At the r²SCAN+rVV10 level, tetragonal bismuthyl iodide shows a rate of change of the band gap with pressure of 41.6 meV/GPa, a theoretical band-gap deformation potential dE_g/d ln V of -1.17 eV and a bulk modulus of 28.2 GPa.
According to r²SCAN+rVV10, rhombohedral Rb₄Bi₃SbSe₈ (space group R-3m, No. 166) has an average Bader charge of Rb of 0.78 e, an average Bader charge of Bi of 1.19 e, an average Bader charge of Sb of 1.08 e and an average Bader charge of Se of -0.97 e.